Computed values

| Formula | Space group | Theory | Remark | E_mix (ref. Ga2Al4N5As and In2Al4N5As, both Cm) [meV per atom] |
|---|---|---|---|---|
| InGaAl4N5As | Cm | LDA | doubtful: it includes the strain energy of another functional's geometry | -12.55 |